## clean Ru(0001), bis(ethylcyclopentadienyl)ruthenium adsorbed on a full inhibitor layer of trimethoxy(propyl)silane (bound by Si(nPr)(OMe)3 → SiC6H15O3* + ½ H2; 1.9 per nm²), 1.57 nm² cell
optB88-vdW//r²SCAN+rVV10 results
remark: not checked against measurements
molecular adsorption energy (negative if bound): -1.08 eV